c-silicon, (Au(Si)–Na(i)) defect complex, charge +1, spin 1/2, about Cs symmetry, nucleus: Si with 3 Si at 2.33 to 2.36 Å and 1 Au at 2.42 Å, with the most spin, mean of 2 alike by r2SCAN on HSE06 geometries (remark: the ground state is unsure) => net spin on the atom (in its Voronoi cell) 0.166 electrons
monoclinic hafnium oxide (P21/c, #14), (Al(Hf)–Ta(Hf)) defect complex, charge +1, spin 1/2, about C1 symmetry, nucleus: Hf with 7 O at 2.03 to 2.31 Å, 2.31 Å from the atom with the most spin by r2SCAN on HSE06 geometries (remark: a lower, rearranged state exists) => net spin on the atom (in its Voronoi cell) -0.010 electrons
4H-silicon carbide, (Be(Si)–N(C)) defect complex, 4H polytype, charge 0, spin 1/2, on the hexagonal site of C and the hexagonal site of Si, about Cs symmetry, nucleus: Si with 4 C at 1.86 to 1.89 Å, 1.86 Å from the atom with the most spin by DD-PBE0 on HSE06 geometries => net spin on the atom (in its Voronoi cell) 0.002 electrons
zinc-blende GeSi, Au(Si) center, an ordered alloy, charge +1, spin 1, about C1 symmetry, nucleus: Si with 4 Ge at 2.38 to 2.40 Å, 3.99 Å from the atom with the most spin by DD-PBE0 on HSE06 geometries (remark: the ground state is unsure) => net spin on the atom (in its Voronoi cell) 0.038 electrons
MgO (Fm-3m), Sc on Mg's site next to interstitial H, charge +1, spin 1/2, about C3v symmetry, nucleus: Sc with 1 H at 1.93 Å and 6 O at 2.11 to 2.13 Å, part of the defect, 1.93 Å from the atom with the most spin by r2SCAN on HSE06 geometries (remark: this charge is never the stable one) => net spin on the atom (in its Voronoi cell) 0.050 electrons
hexagonal lanthanum oxide (P-3m1, #164), (N(O)–Zr(La)) defect complex, charge +3, spin 1/2, on the O site with 4 La at a mean 2.39 Å, about C1 symmetry, nucleus: La with 7 O at 2.32 to 2.75 Å and 1 N at 3.26 Å, 3.26 Å from the atom with the most spin by r2SCAN on HSE06 geometries => net spin on the atom (in its Voronoi cell) 0.006 electrons
baddeleyite (zirconia), (Y(Zr)–H(i)) defect complex, charge +1, spin 1/2, about C1 symmetry, nucleus: Y with 7 O at 2.16 to 2.47 Å, part of the defect, 2.47 Å from the atom with the most spin by r2SCAN on HSE06 geometries (remark: a lower, rearranged state exists) => net spin on the atom (in its Voronoi cell) 0.005 electrons
β-Si3N4 (P63/m), Os on Si's site, charge +2, spin 1, about Cs symmetry, nucleus: Si with 4 N at 1.71 to 1.80 Å, 3.26 Å from the atom with the most spin, mean of 2 alike by HSE (remark: the ground state is unsure) => net spin on the atom (in its Voronoi cell) 0.011 electrons, net s spin on the atom (in its PAW sphere) 0.001 electrons, net p spin on the atom (in its PAW sphere) 0.003 electrons, net d spin on the atom (in its PAW sphere) 0.004 electrons